{"formula": "RuPb2", "sg": "No. 140", "xc": "DFT (PBEsol)", "elastic Debye temperature [K]": 224.2}